{"formula": "an N dangling bond (backed by two Si and one Ga) with added H near the interface of Si3N4 on the polar faces of GaN", "case": "1.3 Å into the amorphous Si3N4 from interface 1, the Ga face, (0001), of GaN against Si3N4", "xc": "HISS", "remark": "one site in one model; shallow levels aren't counted; a lower structure may be missing; a form with H as a separate proton is probably lower", "thermodynamically stable charge state for all Fermi levels in the GaN gap [e]": 0.00}
{"formula": "O vacancy close to the GaN(0001)/HfO2 interface", "case": "N-face (000-1) GaN/a-HfO2 interface 2, site 4.7 Å into the HfO2, bonded to 3 Hf", "xc": "TASK", "remark": "one site in one model; shallow levels aren't counted; a lower structure may be missing", "thermodynamically stable charge state for all Fermi levels in the GaN gap [e]": 2}
{"formula": "Se-for-N substitution at a threefold N bonded to three Ga, close to the interface between SiO2 and the polar faces of GaN", "case": "depth 1.1 Å in the GaN, N-polar (000-1) face against SiO2, interface 2", "xc": "r2SCAN", "remark": "one site in one model; shallow levels aren't counted", "thermodynamically stable charge state for all Fermi levels in the GaN gap [e]": 0.00}
{"formula": "Mg on Ga's site with added H near the interface of pseudomorphic Al0.25Ga0.75N on GaN(0001)", "case": "depth 3.7 Å in the GaN, Ga-polar (0001) face against Al0.25Ga0.75N, interface 1", "xc": "r2SCAN", "remark": "one site in one model; shallow levels aren't counted", "thermodynamically stable charge state for all Fermi levels in the GaN gap [e]": 0.00}